DFT results

Pb2SeBr2 [R-3m] by r2SCAN+rVV10 → computed min. direct gap 1.715 eV
Ge7C [Pmm2], +1% biaxial strain parallel to (010) by optB88-vdW → DOS near EF (about ±0.2 eV) 0.068 states/eV per atom